r2SCAN+rVV10 predicts that the CdCl(OH) bilayer has an interlayer sliding stiffness of 12.3 GPa/nm and a van der Waals gap (nucleus to nucleus) of 1.956 Å.